Simulation summary

adsorbed Pd atom on suspended single-layer penta-PdS2 by dielectric-dependent range-separated hybrid r2SCAN (remark: such values missed their lab check) → charge-state transition level (+1/0) referenced to the VBM 0.48 eV, charge-state transition level (+1/0) under the CBM 2.28 eV, charge-state transition energy E(+1/0) on the absolute vacuum scale -6.05 eV, charge-state transition level (0/-1) referenced to the VBM 2.40 eV, charge-state transition level (0/-1) under the CBM 0.36 eV, charge-state transition energy E(0/-1) on the absolute vacuum scale -4.13 eV
GaN (gallium mononitride), substitutional nickel on the gallium site, in its lowest form at each charge by r2SCAN (remark: not checked against measurements) → charge-state transition level (0/-1) referenced to the VBM 1.55 eV, linear pressure coefficient of ε(0/-1) − E_VBM 11 meV/GPa, ∂(E_CBM − ε(0/-1))/∂P 24 meV/GPa